Relaxed structures from a DFT study of the Ti adatom on Si/Ti-terminated C54 TiSi2(100)

They can include metastable forms and reference structures, such as a clean host or a free molecule. Learned potentials proposed many of the starting structures, and made any amorphous part.

A slab (Si96Ti49), relaxed in r2SCAN with the first 54 atoms held:
145
Lattice="11.4295 -11.8382 0 6.3389 11.8382 0 0 0 23" pbc="T T F"
Ti 11.534 -8.879 6.5
Si 9.605 -6.881 6.5
Si 7.747 -4.957 6.5
Si 13.67 -4.957 6.5
Ti 5.819 -2.96 6.5
Ti 11.742 -2.96 6.5
Si 3.89 -0.962 6.5
Si 9.813 -0.962 6.5
Si 15.735 -0.962 6.5
Si 2.033 0.962 6.5
Si 7.956 0.962 6.5
Si 13.878 0.962 6.5
Ti 6.027 2.96 6.5
Ti 11.95 2.96 6.5
Si 4.098 4.957 6.5
Si 10.021 4.957 6.5
Si 8.164 6.881 6.5
Ti 6.235 8.879 6.5
Si 9.501 -9.84 7.695
Si 7.643 -7.917 7.695
Ti 5.715 -5.919 7.695
Ti 11.637 -5.919 7.695
Si 3.786 -3.921 7.695
Si 9.709 -3.921 7.695
Si 15.631 -3.921 7.695
Si 1.929 -1.998 7.695
Si 7.851 -1.998 7.695
Si 13.774 -1.998 7.695
Ti 0 0 7.695
Ti 5.923 0 7.695
Ti 11.845 0 7.695
Si 3.994 1.998 7.695
Si 9.917 1.998 7.695
Si 2.137 3.921 7.695
Si 8.06 3.921 7.695
Ti 6.131 5.919 7.695
Si 12.462 -9.84 8.889
Si 10.605 -7.917 8.889
Ti 8.676 -5.919 8.889
Si 6.747 -3.921 8.889
Si 12.67 -3.921 8.889
Si 4.89 -1.998 8.889
Si 10.813 -1.998 8.889
Ti 2.961 0 8.889
Ti 8.884 0 8.889
Ti 14.807 0 8.889
Si 6.955 1.998 8.889
Si 12.878 1.998 8.889
Si 5.098 3.921 8.889
Si 11.021 3.921 8.889
Ti 3.169 5.919 8.889
Ti 9.092 5.919 8.889
Si 7.163 7.917 8.889
Si 5.306 9.84 8.889
Si 10.93 0.976 10.049
Si 10.513 -10.859 10.076
Ti 8.57 -8.877 10.064
Si 12.553 -6.898 10.052
Si 10.721 -4.959 10.062
Si 4.796 -4.933 10.061
Ti 2.86 -2.961 10.088
Ti 8.783 -2.971 10.067
Ti 14.7 -2.956 10.06
Si 6.837 -0.974 10.078
Si 12.765 -0.963 10.058
Si 5.01 0.973 10.076
Ti 8.99 2.948 10.074
Ti 3.065 2.961 10.08
Si 7.046 4.941 10.079
Si 12.973 4.952 10.065
Si 5.222 6.878 10.067
Si 7.254 10.857 10.067
Ti 11.522 -8.863 11.317
Si 9.588 -6.88 11.289
Si 7.769 -4.971 11.299
Si 13.649 -4.968 11.268
Ti 5.814 -2.962 11.348
Ti 11.749 -2.959 11.293
Si 3.886 -0.945 11.299
Si 9.83 -0.944 11.266
Si 15.729 -0.936 11.263
Si 1.994 0.943 11.29
Si 7.974 0.932 11.29
Si 13.901 0.954 11.299
Ti 11.953 2.949 11.296
Si 4.089 4.975 11.293
Si 10.027 4.976 11.281
Si 8.163 6.861 11.299
Ti 6.243 8.864 11.32
Ti 6.027 2.954 11.354
Ti 5.707 -5.888 12.446
Ti 11.641 -5.937 12.441
Si 15.565 -3.943 12.4
Si 8.018 -2.059 12.385
Ti 11.848 0.001 12.436
Si 3.89 2.032 12.426
Si 8.176 3.864 12.423
Si 9.458 -9.79 12.492
Si 9.735 -3.965 12.467
Si 13.769 -1.972 12.452
Ti 5.919 0.017 12.542
Si 9.946 1.96 12.494
Si 2.114 3.948 12.492
Si 13.952 3.942 12.489
Si 10.14 7.889 12.534
Si 8.279 9.825 12.519
Ti 17.751 0.001 12.56
Ti 6.128 5.895 12.559
Si 16.637 -2.063 13.535
Ti 14.845 0 13.647
Si 10.55 -7.851 13.75
Ti 8.699 -5.933 13.659
Ti 14.6 -5.912 13.683
Si 12.709 -3.983 13.661
Si 4.709 -1.914 13.693
Si 10.792 -1.927 13.686
Ti 2.944 0.014 13.685
Ti 8.88 -0.033 13.672
Si 12.907 1.916 13.714
Si 1.102 1.957 13.69
Si 11.001 4.05 13.716
Ti 9.052 5.903 13.672
Si 7.114 1.905 13.767
Si 4.941 3.985 13.765
Si 7.253 7.868 13.755
Si 6.79 -4.197 13.999
Si 6.936 -1.626 14.473
Si 4.86 1.483 14.597
Si 7.183 4.377 14.591
Si 5.062 7.39 14.677
Si 10.433 -10.484 14.761
Ti 8.478 -8.783 14.806
Ti 8.931 -3.129 14.794
Ti 14.57 -2.789 14.826
Ti 9.173 2.824 14.822
Si 6.577 -6.805 14.851
Si 12.448 -6.844 14.89
Si 10.851 -5.002 14.862
Si 12.704 -0.916 14.858
Si 11.042 0.867 14.874
Ti 2.92 3.093 14.854
Si 11.12 6.78 14.927
Ti 9.24 8.799 14.862
Si 7.352 10.589 14.864
Ti 16.464 -0.937 15.709

A slab (Si96Ti49), relaxed in r2SCAN with the first 54 atoms held:
145
Lattice="11.4295 -11.8382 0 6.3389 11.8382 0 0 0 23" pbc="T T F"
Ti 11.534 -8.879 6.5
Si 9.605 -6.881 6.5
Si 7.747 -4.957 6.5
Si 13.67 -4.957 6.5
Ti 5.819 -2.96 6.5
Ti 11.742 -2.96 6.5
Si 3.89 -0.962 6.5
Si 9.813 -0.962 6.5
Si 15.735 -0.962 6.5
Si 2.033 0.962 6.5
Si 7.956 0.962 6.5
Si 13.878 0.962 6.5
Ti 6.027 2.96 6.5
Ti 11.95 2.96 6.5
Si 4.098 4.957 6.5
Si 10.021 4.957 6.5
Si 8.164 6.881 6.5
Ti 6.235 8.879 6.5
Si 9.501 -9.84 7.695
Si 7.643 -7.917 7.695
Ti 5.715 -5.919 7.695
Ti 11.637 -5.919 7.695
Si 3.786 -3.921 7.695
Si 9.709 -3.921 7.695
Si 15.631 -3.921 7.695
Si 1.929 -1.998 7.695
Si 7.851 -1.998 7.695
Si 13.774 -1.998 7.695
Ti 0 0 7.695
Ti 5.923 0 7.695
Ti 11.845 0 7.695
Si 3.994 1.998 7.695
Si 9.917 1.998 7.695
Si 2.137 3.921 7.695
Si 8.06 3.921 7.695
Ti 6.131 5.919 7.695
Si 12.462 -9.84 8.889
Si 10.605 -7.917 8.889
Ti 8.676 -5.919 8.889
Si 6.747 -3.921 8.889
Si 12.67 -3.921 8.889
Si 4.89 -1.998 8.889
Si 10.813 -1.998 8.889
Ti 2.961 0 8.889
Ti 8.884 0 8.889
Ti 14.807 0 8.889
Si 6.955 1.998 8.889
Si 12.878 1.998 8.889
Si 5.098 3.921 8.889
Si 11.021 3.921 8.889
Ti 3.169 5.919 8.889
Ti 9.092 5.919 8.889
Si 7.163 7.917 8.889
Si 5.306 9.84 8.889
Si 12.546 -6.886 10.046
Si 10.929 0.973 10.046
Si 10.509 -10.867 10.091
Ti 8.574 -8.872 10.068
Si 4.8 -4.937 10.051
Si 10.718 -4.943 10.059
Ti 8.781 -2.962 10.061
Ti 14.703 -2.94 10.07
Si 6.838 -0.968 10.075
Si 12.764 -0.955 10.058
Si 5.009 0.978 10.07
Ti 8.99 2.949 10.068
Ti 3.061 2.963 10.076
Si 7.046 4.937 10.074
Si 12.974 4.956 10.059
Si 5.217 6.888 10.078
Ti 9.192 8.877 10.091
Si 7.244 10.848 10.08
Ti 11.504 -8.85 11.312
Si 9.588 -6.865 11.288
Si 7.772 -4.964 11.282
Si 13.674 -4.972 11.275
Ti 5.824 -2.962 11.325
Ti 11.75 -2.953 11.298
Si 15.762 -0.959 11.35
Si 3.898 -0.932 11.298
Si 9.82 -0.945 11.268
Si 1.973 0.934 11.289
Si 7.968 0.941 11.281
Si 13.895 0.966 11.293
Ti 11.954 2.954 11.287
Si 4.096 4.978 11.283
Si 10.041 4.972 11.271
Si 8.171 6.851 11.291
Ti 6.243 8.851 11.341
Ti 6.021 2.953 11.357
Ti 5.722 -5.889 12.44
Ti 11.644 -5.893 12.438
Si 15.441 -3.814 12.4
Si 7.972 -2.044 12.403
Ti 11.84 0.012 12.424
Si 3.872 2.034 12.413
Si 8.172 3.867 12.413
Si 9.466 -9.777 12.525
Si 7.618 -7.867 12.463
Si 13.547 -7.856 12.465
Si 9.726 -3.932 12.467
Si 1.955 -2.023 12.472
Si 13.762 -1.914 12.464
Ti 5.931 0.029 12.549
Si 9.943 1.961 12.478
Ti 6.143 5.873 12.543
Si 10.158 7.87 12.493
Ti 6.329 11.797 12.644
Si 12.431 -9.767 13.562
Si 10.521 -7.764 13.748
Ti 8.661 -5.887 13.651
Si 12.759 -3.966 13.723
Si 4.762 -1.932 13.654
Si 10.758 -1.904 13.683
Ti 2.937 0.022 13.691
Ti 8.862 -0.013 13.662
Ti 14.771 0.07 13.682
Si 12.863 1.969 13.694
Si 11.018 4 13.659
Ti 3.179 5.939 13.682
Ti 9.097 5.878 13.662
Si 7.37 7.829 13.705
Si 7.11 1.934 13.763
Si 4.931 3.975 13.757
Si 6.769 -4.041 13.853
Si 5.138 7.546 14.396
Si 6.952 -1.541 14.544
Si 4.845 1.505 14.592
Si 7.194 4.393 14.584
Si 7.473 10.313 14.734
Ti 8.454 -8.725 14.782
Si 10.83 -4.963 14.838
Ti 8.909 -3.099 14.8
Ti 14.695 -2.698 14.754
Si 12.656 -0.938 14.82
Ti 9.173 2.835 14.814
Ti 2.871 3.048 14.847
Ti 9.373 8.681 14.848
Si 12.446 -6.805 14.896
Si 11.016 0.877 14.862
Si 12.873 5.021 14.855
Si 11.208 6.757 14.943
Si 10.288 -10.47 14.989
Si 16.677 -1.007 15.068
Ti 1.154 0.787 15.642

A slab (Si96Ti49), relaxed in r2SCAN with the first 54 atoms held:
145
Lattice="11.4295 -11.8382 0 6.3389 11.8382 0 0 0 23" pbc="T T F"
Ti 11.534 -8.879 6.5
Si 9.605 -6.881 6.5
Si 7.747 -4.957 6.5
Si 13.67 -4.957 6.5
Ti 5.819 -2.96 6.5
Ti 11.742 -2.96 6.5
Si 3.89 -0.962 6.5
Si 9.813 -0.962 6.5
Si 15.735 -0.962 6.5
Si 2.033 0.962 6.5
Si 7.956 0.962 6.5
Si 13.878 0.962 6.5
Ti 6.027 2.96 6.5
Ti 11.95 2.96 6.5
Si 4.098 4.957 6.5
Si 10.021 4.957 6.5
Si 8.164 6.881 6.5
Ti 6.235 8.879 6.5
Si 9.501 -9.84 7.695
Si 7.643 -7.917 7.695
Ti 5.715 -5.919 7.695
Ti 11.637 -5.919 7.695
Si 3.786 -3.921 7.695
Si 9.709 -3.921 7.695
Si 15.631 -3.921 7.695
Si 1.929 -1.998 7.695
Si 7.851 -1.998 7.695
Si 13.774 -1.998 7.695
Ti 0 0 7.695
Ti 5.923 0 7.695
Ti 11.845 0 7.695
Si 3.994 1.998 7.695
Si 9.917 1.998 7.695
Si 2.137 3.921 7.695
Si 8.06 3.921 7.695
Ti 6.131 5.919 7.695
Si 12.462 -9.84 8.889
Si 10.605 -7.917 8.889
Ti 8.676 -5.919 8.889
Si 6.747 -3.921 8.889
Si 12.67 -3.921 8.889
Si 4.89 -1.998 8.889
Si 10.813 -1.998 8.889
Ti 2.961 0 8.889
Ti 8.884 0 8.889
Ti 14.807 0 8.889
Si 6.955 1.998 8.889
Si 12.878 1.998 8.889
Si 5.098 3.921 8.889
Si 11.021 3.921 8.889
Ti 3.169 5.919 8.889
Ti 9.092 5.919 8.889
Si 7.163 7.917 8.889
Si 5.306 9.84 8.889
Si 6.839 -0.992 10.043
Si 7.051 4.946 10.05
Si 5.213 6.907 10.036
Si 10.515 -10.851 10.055
Ti 8.577 -8.883 10.086
Si 12.555 -6.895 10.076
Si 4.798 -4.949 10.076
Si 10.725 -4.933 10.067
Ti 2.853 -2.954 10.058
Ti 8.777 -2.959 10.086
Ti 14.704 -2.968 10.074
Si 12.758 -0.979 10.076
Si 5.005 0.96 10.06
Si 10.933 0.978 10.076
Ti 3.073 2.949 10.069
Ti 8.983 2.97 10.076
Si 12.965 4.932 10.069
Si 7.253 10.877 10.06
Ti 11.542 -8.887 11.341
Si 9.629 -6.856 11.283
Si 7.722 -4.988 11.282
Si 13.685 -4.986 11.289
Ti 5.815 -2.955 11.322
Si 3.87 -0.953 11.275
Si 9.809 -0.934 11.293
Si 15.744 -0.938 11.276
Si 7.937 0.929 11.265
Si 13.882 0.934 11.289
Si 2.061 0.952 11.296
Ti 6.029 2.961 11.287
Si 4.119 4.991 11.255
Si 9.996 4.98 11.292
Si 8.158 6.87 11.269
Ti 6.228 8.877 11.286
Ti 11.741 -2.964 11.358
Ti 11.947 2.964 11.357
Ti 11.422 -11.795 12.44
Si 7.738 -7.953 12.431
Si 9.614 -3.888 12.436
Si 13.893 -2.051 12.418
Si 9.803 2.027 12.404
Si 2.297 3.876 12.375
Si 10.002 7.975 12.406
Ti 11.64 -5.897 12.546
Si 1.904 -1.965 12.459
Si 7.842 -1.975 12.497
Ti 5.92 -0.043 12.458
Si 4.026 1.966 12.465
Si 15.854 1.97 12.511
Si 8.029 3.94 12.482
Ti 6.142 5.928 12.452
Si 4.224 7.882 12.488
Ti 11.845 -0.003 12.553
Ti 12.047 5.886 12.55
Si 10.452 -7.837 13.685
Ti 8.666 -5.917 13.684
Si 6.865 -3.991 13.676
Si 16.72 -1.889 13.679
Ti 2.982 -0.015 13.659
Ti 8.87 0.031 13.666
Ti 14.787 -0.02 13.669
Si 6.91 1.901 13.721
Si 5.131 4.012 13.734
Ti 3.172 5.88 13.66
Ti 9.077 5.941 13.666
Si 7.171 7.882 13.682
Si 12.832 -4.02 13.787
Si 4.835 -1.918 13.797
Si 10.65 -1.91 13.761
Si 13.013 1.922 13.751
Si 10.837 3.993 13.784
Si 1.103 1.782 13.932
Si 12.676 -7.529 14.489
Si 4.663 -4.404 14.549
Si 10.584 -4.444 14.608
Si 12.894 -1.531 14.573
Si 10.772 1.518 14.583
Si 13.098 4.424 14.605
Ti 14.884 -3.075 14.822
Ti 2.717 -2.814 14.799
Ti 3.26 2.809 14.812
Ti 8.767 3.065 14.838
Si 5.301 6.827 14.848
Ti 8.654 -2.84 14.856
Si 6.768 -0.938 14.889
Si 16.885 0.875 14.932
Ti 15.024 2.818 14.858
Si 7.167 10.968 14.853
Si 5.05 0.815 14.962
Si 7.011 5.077 14.977
Ti 6.018 2.948 15.897

A slab (Si96Ti49), relaxed in r2SCAN with the first 54 atoms held:
145
Lattice="11.4295 -11.8382 0 6.3389 11.8382 0 0 0 23" pbc="T T F"
Ti 11.534 -8.879 6.5
Si 9.605 -6.881 6.5
Si 7.747 -4.957 6.5
Si 13.67 -4.957 6.5
Ti 5.819 -2.96 6.5
Ti 11.742 -2.96 6.5
Si 3.89 -0.962 6.5
Si 9.813 -0.962 6.5
Si 15.735 -0.962 6.5
Si 2.033 0.962 6.5
Si 7.956 0.962 6.5
Si 13.878 0.962 6.5
Ti 6.027 2.96 6.5
Ti 11.95 2.96 6.5
Si 4.098 4.957 6.5
Si 10.021 4.957 6.5
Si 8.164 6.881 6.5
Ti 6.235 8.879 6.5
Si 9.501 -9.84 7.695
Si 7.643 -7.917 7.695
Ti 5.715 -5.919 7.695
Ti 11.637 -5.919 7.695
Si 3.786 -3.921 7.695
Si 9.709 -3.921 7.695
Si 15.631 -3.921 7.695
Si 1.929 -1.998 7.695
Si 7.851 -1.998 7.695
Si 13.774 -1.998 7.695
Ti 0 0 7.695
Ti 5.923 0 7.695
Ti 11.845 0 7.695
Si 3.994 1.998 7.695
Si 9.917 1.998 7.695
Si 2.137 3.921 7.695
Si 8.06 3.921 7.695
Ti 6.131 5.919 7.695
Si 12.462 -9.84 8.889
Si 10.605 -7.917 8.889
Ti 8.676 -5.919 8.889
Si 6.747 -3.921 8.889
Si 12.67 -3.921 8.889
Si 4.89 -1.998 8.889
Si 10.813 -1.998 8.889
Ti 2.961 0 8.889
Ti 8.884 0 8.889
Ti 14.807 0 8.889
Si 6.955 1.998 8.889
Si 12.878 1.998 8.889
Si 5.098 3.921 8.889
Si 11.021 3.921 8.889
Ti 3.169 5.919 8.889
Ti 9.092 5.919 8.889
Si 7.163 7.917 8.889
Si 5.306 9.84 8.889
Si 10.52 -10.888 10.048
Si 12.555 -6.901 10.047
Si 12.766 -0.993 10.048
Si 10.929 0.974 10.043
Ti 14.896 2.957 10.042
Si 4.797 -4.927 10.064
Si 10.733 -4.941 10.065
Ti 2.861 -2.957 10.095
Ti 8.789 -2.98 10.08
Ti 14.698 -2.95 10.078
Si 6.842 -0.978 10.074
Si 5.011 0.98 10.07
Ti 8.991 2.948 10.068
Ti 3.064 2.965 10.075
Si 7.046 4.944 10.077
Si 12.956 4.97 10.056
Si 5.222 6.905 10.072
Si 7.255 10.845 10.074
Si 9.585 -6.837 11.204
Si 13.823 0.959 11.242
Ti 11.528 -8.901 11.259
Si 7.774 -4.978 11.328
Si 13.639 -5.002 11.284
Ti 11.737 -2.963 11.323
Si 3.903 -0.926 11.305
Si 9.816 -0.945 11.267
Si 15.728 -0.948 11.31
Si 2.002 0.935 11.286
Si 7.967 0.935 11.276
Ti 6.037 2.953 11.345
Ti 11.95 2.956 11.283
Si 4.122 4.99 11.254
Si 10.038 4.967 11.275
Si 8.198 6.851 11.299
Ti 5.826 -2.96 11.352
Ti 6.25 8.875 11.373
Si 15.787 1.848 12.307
Si 7.636 -7.872 12.407
Si 15.467 -3.84 12.39
Si 8.016 -2.063 12.406
Ti 11.847 -0.03 12.424
Si 3.888 2.051 12.409
Si 8.184 3.86 12.423
Si 2.162 3.954 12.44
Ti 5.695 -5.875 12.452
Si 9.742 -3.982 12.527
Si 3.807 -3.919 12.54
Si 1.999 -2.003 12.476
Si 13.757 -1.96 12.502
Ti 5.926 0.037 12.548
Si 9.944 1.952 12.468
Ti 6.163 5.908 12.54
Ti 11.429 -11.822 12.599
Ti 11.635 -6.008 12.554
Si 10.269 -8.032 13.269
Ti 3.292 5.948 13.63
Ti 8.726 -5.99 13.709
Si 4.711 -1.85 13.73
Si 10.763 -1.862 13.742
Ti 8.846 -0.006 13.653
Ti 14.799 0.023 13.709
Ti 2.903 0.075 13.688
Si 12.853 1.892 13.655
Si 11.103 3.95 13.684
Si 4.997 3.969 13.722
Ti 9.146 5.869 13.677
Si 7.396 7.823 13.72
Si 12.409 -9.761 13.808
Si 12.692 -4.087 13.771
Si 7.088 1.953 13.774
Si 6.856 -4.178 13.947
Si 16.604 -1.845 13.87
Si 6.937 -1.575 14.493
Si 5.158 7.522 14.472
Si 4.817 1.554 14.606
Si 7.234 4.425 14.596
Si 7.401 10.427 14.681
Si 10.268 -10.24 14.787
Ti 8.926 -3.076 14.824
Ti 14.545 -2.866 14.819
Ti 9.19 2.82 14.801
Ti 2.873 3.235 14.803
Ti 14.648 3.153 14.814
Si 6.516 -6.657 14.912
Ti 2.965 -3.047 14.893
Si 12.672 -0.953 14.895
Si 11.008 0.801 14.861
Si 10.759 -5.075 14.989
Si 4.843 -4.919 14.955
Si 12.848 -6.359 15.145
Ti 10.841 -7.698 15.527

A slab (Si96Ti49), relaxed in r2SCAN with the first 54 atoms held:
145
Lattice="11.4295 -11.8382 0 6.3389 11.8382 0 0 0 23" pbc="T T F"
Ti 11.534 -8.879 6.5
Si 9.605 -6.881 6.5
Si 7.747 -4.957 6.5
Si 13.67 -4.957 6.5
Ti 5.819 -2.96 6.5
Ti 11.742 -2.96 6.5
Si 3.89 -0.962 6.5
Si 9.813 -0.962 6.5
Si 15.735 -0.962 6.5
Si 2.033 0.962 6.5
Si 7.956 0.962 6.5
Si 13.878 0.962 6.5
Ti 6.027 2.96 6.5
Ti 11.95 2.96 6.5
Si 4.098 4.957 6.5
Si 10.021 4.957 6.5
Si 8.164 6.881 6.5
Ti 6.235 8.879 6.5
Si 9.501 -9.84 7.695
Si 7.643 -7.917 7.695
Ti 5.715 -5.919 7.695
Ti 11.637 -5.919 7.695
Si 3.786 -3.921 7.695
Si 9.709 -3.921 7.695
Si 15.631 -3.921 7.695
Si 1.929 -1.998 7.695
Si 7.851 -1.998 7.695
Si 13.774 -1.998 7.695
Ti 0 0 7.695
Ti 5.923 0 7.695
Ti 11.845 0 7.695
Si 3.994 1.998 7.695
Si 9.917 1.998 7.695
Si 2.137 3.921 7.695
Si 8.06 3.921 7.695
Ti 6.131 5.919 7.695
Si 12.462 -9.84 8.889
Si 10.605 -7.917 8.889
Ti 8.676 -5.919 8.889
Si 6.747 -3.921 8.889
Si 12.67 -3.921 8.889
Si 4.89 -1.998 8.889
Si 10.813 -1.998 8.889
Ti 2.961 0 8.889
Ti 8.884 0 8.889
Ti 14.807 0 8.889
Si 6.955 1.998 8.889
Si 12.878 1.998 8.889
Si 5.098 3.921 8.889
Si 11.021 3.921 8.889
Ti 3.169 5.919 8.889
Ti 9.092 5.919 8.889
Si 7.163 7.917 8.889
Si 5.306 9.84 8.889
Si 4.816 -4.944 10.048
Si 10.941 0.949 10.032
Si 7.048 4.91 10.049
Si 10.512 -10.855 10.063
Ti 8.569 -8.868 10.064
Si 12.546 -6.875 10.053
Si 10.715 -4.946 10.061
Ti 2.859 -2.958 10.115
Ti 8.769 -2.972 10.084
Ti 14.701 -2.954 10.068
Si 6.828 -0.987 10.088
Si 12.774 -0.973 10.058
Si 5.01 0.985 10.075
Ti 8.993 2.926 10.06
Ti 3.065 2.994 10.073
Si 12.971 4.954 10.082
Si 5.225 6.894 10.075
Si 7.247 10.857 10.063
Si 10.053 4.969 11.228
Si 8.127 6.821 11.231
Ti 11.535 -8.855 11.325
Si 9.593 -6.867 11.294
Si 13.672 -4.974 11.278
Ti 11.751 -2.955 11.31
Si 15.709 -0.958 11.278
Si 3.862 -0.916 11.317
Si 9.822 -0.941 11.273
Si 7.935 0.92 11.272
Si 2.019 0.983 11.261
Si 13.921 0.959 11.295
Ti 11.981 2.914 11.271
Si 4.121 5.007 11.294
Si 7.729 -4.97 11.352
Ti 5.789 -2.954 11.382
Ti 6.034 2.956 11.356
Ti 6.286 8.85 11.351
Si 10.087 7.73 12.293
Ti 11.369 -11.747 12.439
Ti 11.644 -5.905 12.439
Si 15.53 -3.842 12.398
Si 8.032 -2.068 12.411
Ti 11.859 -0.003 12.424
Si 9.927 1.879 12.425
Si 3.888 2.114 12.408
Si 8.194 3.818 12.368
Si 9.456 -9.776 12.486
Si 7.647 -7.906 12.479
Si 13.562 -7.829 12.498
Si 9.736 -3.953 12.486
Si 13.766 -1.956 12.493
Si 1.772 -1.783 12.569
Ti 5.895 0.04 12.571
Ti 6.182 5.948 12.576
Ti 12.021 5.91 12.561
Si 11.065 3.744 13.472
Ti 2.946 0.148 13.636
Ti 9.094 5.769 13.569
Ti 8.715 -5.926 13.684
Si 12.755 -4.024 13.739
Si 4.586 -1.858 13.665
Si 16.685 -1.869 13.653
Ti 8.859 -0.033 13.698
Ti 14.89 0.005 13.688
Si 1.054 1.955 13.724
Si 4.935 4.018 13.72
Ti 3.258 5.987 13.694
Si 10.627 -7.85 13.769
Si 10.8 -1.878 13.764
Si 7.136 1.905 13.811
Si 12.951 1.869 13.766
Si 7.697 7.926 13.783
Si 6.773 -4.427 14.37
Si 6.824 -1.764 14.43
Si 7.169 4.364 14.506
Si 5.297 7.612 14.478
Si 4.865 1.541 14.583
Ti 4.234 -4.118 14.742
Ti 8.539 -8.777 14.781
Ti 8.895 -3.114 14.784
Ti 14.636 -2.794 14.777
Ti 9.195 2.924 14.845
Ti 2.921 3.123 14.826
Si 10.395 -10.423 14.911
Si 12.518 -6.732 14.884
Si 10.844 -4.976 14.866
Si 12.725 -0.85 14.852
Si 11.006 0.889 14.854
Si 13.063 4.83 14.862
Si 2.618 -2.058 15.042
Ti 0.58 -0.412 14.99
Si 10.786 5.127 15.362

A slab (Si96Ti49), relaxed in r2SCAN with the first 54 atoms held:
145
Lattice="11.4295 -11.8382 0 6.3389 11.8382 0 0 0 23" pbc="T T F"
Ti 11.534 -8.879 6.5
Si 9.605 -6.881 6.5
Si 7.747 -4.957 6.5
Si 13.67 -4.957 6.5
Ti 5.819 -2.96 6.5
Ti 11.742 -2.96 6.5
Si 3.89 -0.962 6.5
Si 9.813 -0.962 6.5
Si 15.735 -0.962 6.5
Si 2.033 0.962 6.5
Si 7.956 0.962 6.5
Si 13.878 0.962 6.5
Ti 6.027 2.96 6.5
Ti 11.95 2.96 6.5
Si 4.098 4.957 6.5
Si 10.021 4.957 6.5
Si 8.164 6.881 6.5
Ti 6.235 8.879 6.5
Si 9.501 -9.84 7.695
Si 7.643 -7.917 7.695
Ti 5.715 -5.919 7.695
Ti 11.637 -5.919 7.695
Si 3.786 -3.921 7.695
Si 9.709 -3.921 7.695
Si 15.631 -3.921 7.695
Si 1.929 -1.998 7.695
Si 7.851 -1.998 7.695
Si 13.774 -1.998 7.695
Ti 0 0 7.695
Ti 5.923 0 7.695
Ti 11.845 0 7.695
Si 3.994 1.998 7.695
Si 9.917 1.998 7.695
Si 2.137 3.921 7.695
Si 8.06 3.921 7.695
Ti 6.131 5.919 7.695
Si 12.462 -9.84 8.889
Si 10.605 -7.917 8.889
Ti 8.676 -5.919 8.889
Si 6.747 -3.921 8.889
Si 12.67 -3.921 8.889
Si 4.89 -1.998 8.889
Si 10.813 -1.998 8.889
Ti 2.961 0 8.889
Ti 8.884 0 8.889
Ti 14.807 0 8.889
Si 6.955 1.998 8.889
Si 12.878 1.998 8.889
Si 5.098 3.921 8.889
Si 11.021 3.921 8.889
Ti 3.169 5.919 8.889
Ti 9.092 5.919 8.889
Si 7.163 7.917 8.889
Si 5.306 9.84 8.889
Si 7.048 4.956 10.03
Si 5.212 6.887 10.04
Si 7.25 10.862 10.05
Si 10.514 -10.854 10.052
Ti 8.578 -8.88 10.086
Si 12.55 -6.893 10.076
Si 4.799 -4.924 10.071
Si 10.719 -4.922 10.072
Ti 2.858 -2.954 10.068
Ti 14.705 -2.983 10.078
Ti 8.769 -2.937 10.104
Si 6.824 -0.987 10.064
Si 12.761 -0.985 10.081
Si 5.004 0.968 10.06
Si 10.941 0.97 10.074
Ti 3.063 2.948 10.06
Ti 8.998 2.978 10.059
Si 12.969 4.939 10.068
Si 7.941 0.924 11.224
Ti 11.529 -8.886 11.332
Si 9.629 -6.851 11.284
Si 7.734 -4.974 11.288
Si 13.675 -4.995 11.298
Si 3.88 -0.934 11.298
Si 9.802 -0.92 11.327
Si 15.739 -0.948 11.267
Si 2.02 0.938 11.254
Si 13.893 0.93 11.284
Ti 6.018 2.998 11.253
Ti 11.963 2.96 11.342
Si 4.107 4.978 11.265
Si 10.056 4.993 11.254
Si 8.141 6.862 11.277
Ti 6.219 8.856 11.286
Ti 11.737 -2.961 11.377
Ti 5.815 -2.942 11.36
Si 7.737 -7.944 12.436
Si 13.91 -2.078 12.417
Ti 17.741 0.025 12.438
Si 3.958 1.957 12.42
Si 9.824 2.021 12.386
Si 2.275 3.858 12.381
Si 8.093 4.054 12.379
Si 9.963 7.971 12.397
Si 8.234 9.848 12.437
Ti 5.722 -5.919 12.542
Si 9.598 -3.85 12.461
Si 15.848 1.97 12.509
Ti 6.14 5.861 12.462
Si 4.229 7.827 12.474
Ti 11.633 -5.893 12.557
Si 7.82 -1.93 12.553
Ti 5.907 0.046 12.557
Ti 11.868 -0.017 12.551
Si 7.178 2.096 13.294
Si 16.713 -1.938 13.625
Ti 2.854 -0.028 13.624
Si 10.471 -7.846 13.688
Ti 8.682 -5.913 13.679
Si 6.891 -3.999 13.71
Ti 14.793 -0.036 13.664
Ti 8.839 0.097 13.732
Si 13.038 1.93 13.719
Si 10.896 4.025 13.732
Ti 3.196 5.846 13.671
Ti 9.06 5.963 13.715
Si 7.093 7.867 13.709
Si 12.85 -4.068 13.834
Si 10.633 -1.841 13.833
Si 5.152 3.884 13.806
Si 4.826 -1.787 13.918
Si 1.039 1.853 13.852
Si 12.699 -7.526 14.514
Si 4.673 -4.316 14.515
Si 10.584 -4.423 14.611
Si 12.921 -1.596 14.564
Si 10.834 1.496 14.566
Si 13.119 4.47 14.617
Ti 14.943 -3.161 14.818
Ti 3.237 2.698 14.769
Ti 8.897 3.101 14.808
Ti 9.012 9.048 14.78
Ti 8.643 -2.818 14.891
Si 16.88 0.905 14.94
Ti 15.024 2.827 14.855
Si 5.387 6.578 14.919
Si 7.063 10.943 14.867
Si 6.79 -0.756 15.05
Si 7.008 4.78 15.137
Si 4.691 0.478 15.164
Ti 6.546 2.01 15.567
